First-principles data

| crystal | symmetry | system | functional | remark | result |
|---|---|---|---|---|---|
| CaCu6O8 | Fm-3m | temperature: 300, mass of: Ca, mass: 157.2 | Boltzmann equation in r²SCAN+U, with Ca's mass set to 157.2 | without scattering by electrons or spins; metallic, and in good metals electrons carry most of the heat; the lattice part leaves out scattering by electrons, so may be too high | average lattice thermal conductivity at 300 K (BTE, r2SCAN+U) with the atomic mass of one element changed 18.46 W/m-K; κL along the highest-κL direction with one element's mass modified (BTE, r²SCAN+U, 300 K) 18.46 W/m-K; lowest directional κL at 300 K (r2SCAN+U, phonon BTE, one element's mass altered) 18.46 W/m-K; max/min anisotropy of κ_lat at 300 K from the r2SCAN+U phonon BTE with mass substitution on one element 1.00; average κL without isotope scattering at 300 K (r2SCAN+U BTE, one element's mass changed) 19.09 W/m-K; a-axis lattice thermal conductivity at 300 K (BTE, r2SCAN+U, atomic mass of one element modified) 18.46 W/m-K |
| Mg2Ni2Ta2O9 | P-3c1 | temperature: 300, grain: 50, mass of: Ta, mass: 41.5 | Boltzmann equation in r²SCAN+U, with Ta's mass set to 41.5 | without scattering by spins | average lattice thermal conductivity at 300 K (BTE, r2SCAN+U) with the atomic mass of one element changed 8.27 W/m-K; κL along the highest-κL direction with one element's mass modified (BTE, r²SCAN+U, 300 K) 8.30 W/m-K; lowest directional κL at 300 K (r2SCAN+U, phonon BTE, one element's mass altered) 8.20 W/m-K; max/min anisotropy of κ_lat at 300 K from the r2SCAN+U phonon BTE with mass substitution on one element 1.01; average κL without isotope scattering at 300 K (r2SCAN+U BTE, one element's mass changed) 8.39 W/m-K; a-axis lattice thermal conductivity at 300 K (BTE, r2SCAN+U, atomic mass of one element modified) 8.30 W/m-K |
| strontium calcium oxide (SrCa3O4) | C2/m | temperature: 300, grain: 20, mass of: Sr, mass: 54.9 | Boltzmann equation in r²SCAN+U, with Sr's mass set to 54.9 | - | average lattice thermal conductivity at 300 K (BTE, r2SCAN+U) with the atomic mass of one element changed 10.23 W/m-K; κL along the highest-κL direction with one element's mass modified (BTE, r²SCAN+U, 300 K) 11.75 W/m-K; lowest directional κL at 300 K (r2SCAN+U, phonon BTE, one element's mass altered) 8.87 W/m-K; max/min anisotropy of κ_lat at 300 K from the r2SCAN+U phonon BTE with mass substitution on one element 1.32; average κL without isotope scattering at 300 K (r2SCAN+U BTE, one element's mass changed) 10.36 W/m-K; mean relative phonon linewidth at 300 K (BTE, r2SCAN+U, one element's mass changed) 1.98 % |
| GaCrTeO6 | P42nm | temperature: 300, mass of: Cr, mass: 103.0 | Boltzmann equation in r²SCAN+U, with Cr's mass set to 103 | without scattering by spins | average lattice thermal conductivity at 300 K (BTE, r2SCAN+U) with the atomic mass of one element changed 30.84 W/m-K; κL along the highest-κL direction with one element's mass modified (BTE, r²SCAN+U, 300 K) 36.65 W/m-K; lowest directional κL at 300 K (r2SCAN+U, phonon BTE, one element's mass altered) 27.94 W/m-K; max/min anisotropy of κ_lat at 300 K from the r2SCAN+U phonon BTE with mass substitution on one element 1.31; average κL without isotope scattering at 300 K (r2SCAN+U BTE, one element's mass changed) 31.76 W/m-K; a-axis lattice thermal conductivity at 300 K (BTE, r2SCAN+U, atomic mass of one element modified) 27.94 W/m-K |
| calcium vanadium oxide (Ca2VO3) | C2/m | temperature: 300, mass of: V, mass: 10.0 | Boltzmann equation in r²SCAN+U, with V's mass set to 10 | without scattering by spins | average lattice thermal conductivity at 300 K (BTE, r2SCAN+U) with the atomic mass of one element changed 20.93 W/m-K; κL along the highest-κL direction with one element's mass modified (BTE, r²SCAN+U, 300 K) 22.38 W/m-K; lowest directional κL at 300 K (r2SCAN+U, phonon BTE, one element's mass altered) 19.42 W/m-K; max/min anisotropy of κ_lat at 300 K from the r2SCAN+U phonon BTE with mass substitution on one element 1.15; average κL without isotope scattering at 300 K (r2SCAN+U BTE, one element's mass changed) 21.41 W/m-K; a-axis lattice thermal conductivity at 300 K (BTE, r2SCAN+U, atomic mass of one element modified) 21.93 W/m-K |
| CrMn2SbO6 | R3 | temperature: 300, mass of: Mn, mass: 12.0 | Boltzmann equation in r²SCAN+U, with Mn's mass set to 12 | without scattering by spins | average lattice thermal conductivity at 300 K (BTE, r2SCAN+U) with the atomic mass of one element changed 12.80 W/m-K; κL along the highest-κL direction with one element's mass modified (BTE, r²SCAN+U, 300 K) 14.68 W/m-K; lowest directional κL at 300 K (r2SCAN+U, phonon BTE, one element's mass altered) 9.05 W/m-K; max/min anisotropy of κ_lat at 300 K from the r2SCAN+U phonon BTE with mass substitution on one element 1.62; average κL without isotope scattering at 300 K (r2SCAN+U BTE, one element's mass changed) 12.85 W/m-K; a-axis lattice thermal conductivity at 300 K (BTE, r2SCAN+U, atomic mass of one element modified) 14.68 W/m-K |
| copper zinc oxide (Cu2ZnO4) | I4_1/amd | temperature: 300, mass of: Zn, mass: 112.4 | Boltzmann equation in r²SCAN+U, with Zn's mass set to 112.4 | - | average lattice thermal conductivity at 300 K (BTE, r2SCAN+U) with the atomic mass of one element changed 19.17 W/m-K; κL along the highest-κL direction with one element's mass modified (BTE, r²SCAN+U, 300 K) 25.68 W/m-K; lowest directional κL at 300 K (r2SCAN+U, phonon BTE, one element's mass altered) 6.14 W/m-K; max/min anisotropy of κ_lat at 300 K from the r2SCAN+U phonon BTE with mass substitution on one element 4.18; average κL without isotope scattering at 300 K (r2SCAN+U BTE, one element's mass changed) 20.40 W/m-K; mean relative phonon linewidth at 300 K (BTE, r2SCAN+U, one element's mass changed) 1.26 % |
| GdH2Br | R-3m | temperature: 300, mass of: H, mass: 19.0 | Boltzmann equation in r²SCAN+U+rVV10, with H's mass set to 19 | without scattering by spins | average lattice thermal conductivity at 300 K (BTE, r2SCAN+U) with the atomic mass of one element changed 4.52 W/m-K; κL along the highest-κL direction with one element's mass modified (BTE, r²SCAN+U, 300 K) 6.10 W/m-K; lowest directional κL at 300 K (r2SCAN+U, phonon BTE, one element's mass altered) 1.36 W/m-K; max/min anisotropy of κ_lat at 300 K from the r2SCAN+U phonon BTE with mass substitution on one element 4.49; average κL without isotope scattering at 300 K (r2SCAN+U BTE, one element's mass changed) 4.55 W/m-K; a-axis lattice thermal conductivity at 300 K (BTE, r2SCAN+U, atomic mass of one element modified) 6.10 W/m-K |
| barium gold oxide (BaAu2O4) | I4_1/a | temperature: 300, mass of: Ba, mass: 40.1 | Boltzmann equation in r²SCAN+U, with Ba's mass set to 40.1 | - | average lattice thermal conductivity at 300 K (BTE, r2SCAN+U) with the atomic mass of one element changed 11.96 W/m-K; κL along the highest-κL direction with one element's mass modified (BTE, r²SCAN+U, 300 K) 14.42 W/m-K; lowest directional κL at 300 K (r2SCAN+U, phonon BTE, one element's mass altered) 10.74 W/m-K; max/min anisotropy of κ_lat at 300 K from the r2SCAN+U phonon BTE with mass substitution on one element 1.34; average κL without isotope scattering at 300 K (r2SCAN+U BTE, one element's mass changed) 11.98 W/m-K; mean relative phonon linewidth at 300 K (BTE, r2SCAN+U, one element's mass changed) 1.44 % |
| dysprosium chromium oxide (Dy3CrO6) | R-3 | temperature: 300, grain: 50, mass of: Dy, mass: 40.0 | Boltzmann equation in r²SCAN+U, with Dy's mass set to 40 | without scattering by spins | average lattice thermal conductivity at 300 K (BTE, r2SCAN+U) with the atomic mass of one element changed 16.72 W/m-K; κL along the highest-κL direction with one element's mass modified (BTE, r²SCAN+U, 300 K) 17.51 W/m-K; lowest directional κL at 300 K (r2SCAN+U, phonon BTE, one element's mass altered) 15.14 W/m-K; max/min anisotropy of κ_lat at 300 K from the r2SCAN+U phonon BTE with mass substitution on one element 1.16; average κL without isotope scattering at 300 K (r2SCAN+U BTE, one element's mass changed) 16.78 W/m-K; a-axis lattice thermal conductivity at 300 K (BTE, r2SCAN+U, atomic mass of one element modified) 17.51 W/m-K |
| Sr6LaMnB6O18 | P-1 | temperature: 300, mass of: La, mass: 88.9 | Boltzmann equation in r²SCAN+U, with La's mass set to 88.9 | without scattering by spins | average lattice thermal conductivity at 300 K (BTE, r2SCAN+U) with the atomic mass of one element changed 1.32 W/m-K; κL along the highest-κL direction with one element's mass modified (BTE, r²SCAN+U, 300 K) 1.40 W/m-K; lowest directional κL at 300 K (r2SCAN+U, phonon BTE, one element's mass altered) 1.20 W/m-K; max/min anisotropy of κ_lat at 300 K from the r2SCAN+U phonon BTE with mass substitution on one element 1.16; average κL without isotope scattering at 300 K (r2SCAN+U BTE, one element's mass changed) 1.33 W/m-K; a-axis lattice thermal conductivity at 300 K (BTE, r2SCAN+U, atomic mass of one element modified) 1.35 W/m-K |
| copper cadmium oxide (Cu3CdO4) | Pm-3n | temperature: 300, mass of: Cd, mass: 40.1 | Boltzmann equation in r²SCAN+U, with Cd's mass set to 40.1 | without scattering by spins | average lattice thermal conductivity at 300 K (BTE, r2SCAN+U) with the atomic mass of one element changed 10.91 W/m-K; κL along the highest-κL direction with one element's mass modified (BTE, r²SCAN+U, 300 K) 10.91 W/m-K; lowest directional κL at 300 K (r2SCAN+U, phonon BTE, one element's mass altered) 10.91 W/m-K; max/min anisotropy of κ_lat at 300 K from the r2SCAN+U phonon BTE with mass substitution on one element 1.00; average κL without isotope scattering at 300 K (r2SCAN+U BTE, one element's mass changed) 11.03 W/m-K; a-axis lattice thermal conductivity at 300 K (BTE, r2SCAN+U, atomic mass of one element modified) 10.91 W/m-K |
| Fe2SiO4 | Pnma | temperature: 300, mass of: Fe, mass: 24.3 | Boltzmann equation in r²SCAN+U, with Fe's mass set to 24.3 | without scattering by spins | average lattice thermal conductivity at 300 K (BTE, r2SCAN+U) with the atomic mass of one element changed 5.02 W/m-K; κL along the highest-κL direction with one element's mass modified (BTE, r²SCAN+U, 300 K) 6.51 W/m-K; lowest directional κL at 300 K (r2SCAN+U, phonon BTE, one element's mass altered) 2.97 W/m-K; max/min anisotropy of κ_lat at 300 K from the r2SCAN+U phonon BTE with mass substitution on one element 2.19; average κL without isotope scattering at 300 K (r2SCAN+U BTE, one element's mass changed) 5.04 W/m-K; a-axis lattice thermal conductivity at 300 K (BTE, r2SCAN+U, atomic mass of one element modified) 2.97 W/m-K |
| orthorhombic TiGd2O5 | - | temperature: 300, mass of: Gd, mass: 47.9 | Boltzmann equation in r²SCAN+U, with Gd's mass set to 47.9 | without scattering by spins | average lattice thermal conductivity at 300 K (BTE, r2SCAN+U) with the atomic mass of one element changed 8.30 W/m-K; κL along the highest-κL direction with one element's mass modified (BTE, r²SCAN+U, 300 K) 12.23 W/m-K; lowest directional κL at 300 K (r2SCAN+U, phonon BTE, one element's mass altered) 6.28 W/m-K; max/min anisotropy of κ_lat at 300 K from the r2SCAN+U phonon BTE with mass substitution on one element 1.95; average κL without isotope scattering at 300 K (r2SCAN+U BTE, one element's mass changed) 8.35 W/m-K; a-axis lattice thermal conductivity at 300 K (BTE, r2SCAN+U, atomic mass of one element modified) 6.28 W/m-K |
| silver nickel manganese oxide (Ag2NiMnO4) | P2/m | temperature: 300, mass of: Ag, mass: 27.0 | Boltzmann equation in r²SCAN+U, with Ag's mass set to 27 | without scattering by spins | average lattice thermal conductivity at 300 K (BTE, r2SCAN+U) with the atomic mass of one element changed 29.53 W/m-K; κL along the highest-κL direction with one element's mass modified (BTE, r²SCAN+U, 300 K) 36.39 W/m-K; lowest directional κL at 300 K (r2SCAN+U, phonon BTE, one element's mass altered) 20.48 W/m-K; max/min anisotropy of κ_lat at 300 K from the r2SCAN+U phonon BTE with mass substitution on one element 1.78; average κL without isotope scattering at 300 K (r2SCAN+U BTE, one element's mass changed) 29.96 W/m-K; a-axis lattice thermal conductivity at 300 K (BTE, r2SCAN+U, atomic mass of one element modified) 20.49 W/m-K |
| popovite (Cu5O10As2) | - | temperature: 300, mass of: As, mass: 52.0 | Boltzmann equation in r²SCAN+U, with As's mass set to 52 | without scattering by spins | average lattice thermal conductivity at 300 K (BTE, r2SCAN+U) with the atomic mass of one element changed 2.86 W/m-K; κL along the highest-κL direction with one element's mass modified (BTE, r²SCAN+U, 300 K) 4.36 W/m-K; lowest directional κL at 300 K (r2SCAN+U, phonon BTE, one element's mass altered) 1.50 W/m-K; max/min anisotropy of κ_lat at 300 K from the r2SCAN+U phonon BTE with mass substitution on one element 2.90; average κL without isotope scattering at 300 K (r2SCAN+U BTE, one element's mass changed) 2.87 W/m-K; a-axis lattice thermal conductivity at 300 K (BTE, r2SCAN+U, atomic mass of one element modified) 3.65 W/m-K |